According to DFT-PBEsol, Hf3SiO8 (Immm) (uniaxial [010] strain of +1.6%) has a longest distance from Si to its first shell of neighbours of 1.908 Å and a mean transverse strain of -0.179 %.
According to DFT-PBEsol, AuCuI2 (R3m) has a lattice constant a of 4.350 Å, a density of 7.188 g/cm³ and a mean distance to the nearest neighbour of 2.625 Å.
According to DFT-PBEsol, Pd3Au3Sn2 (Pmm2) has a density of states within about 0.2 eV of the Fermi level of 0.396 states/eV per atom.
At the DFT-PBEsol level, CaTiMoO6 (P312) shows a formation energy of -2.73 eV per atom.
At the PBE0@PBE level, a 2D slab of PbSnO2 (+1% in-plane biaxial strain) (remark: doubtful) shows an electron affinity of 2.62 eV.
At the DFT-PBEsol level, Na3NbS4 (I-43m) shows a hole mass (harmonic mean over directions) of 0.808 m_e.
At the rev-vdW-DF2 level, Sn2Ge2SeSTe2 (Pm) (-1.5% (001) biaxial strain) shows a mean in-plane stress, positive in tension of -1.210 GPa.
According to DFT-PBEsol, ZnCdNi4O8 (F-43m) (FM spin arrangement) has a lattice constant a of 8.310 Å, a density of 6.256 g/cm³ and a mean distance to the nearest neighbour of 1.954 Å.